Simulation summary

Within a mean-field microkinetic model on optB88-vdW//rev-vdW-DF2 (worse than guessing on published processes), thermal ALD of Cu on Cu(111) from Cu(P(CH3)3)Cp, then H2 (doses: 10 Pa for 2 s then 100 Pa for 10 s, with 5 s purges) (remark: this model missed its lab check; the precursor already loosens a ligand as it lands; the model has no sink for the precursor's carbon, so any that stays limits growth; no growth of Cu; that may be false, as this functional puts deposition too far uphill) is found to have a net Cu growth per cycle (100 °C) of 0.13 atoms/nm².